[VASP (PBEsol with hybrid band edges)] solid solution of 20 mol% CuBr in CuI, Li-doped at a level of 10^16 cm⁻³, after growth at 270 °C with anion share 1: log10 hole carrier concentration (cm-3) = 18.96, log₁₀(compensating charge density/cm⁻³) = 17.49
[DFT-HSE06] CeO4Th (No. 123): calculated E_gap = 3.28 eV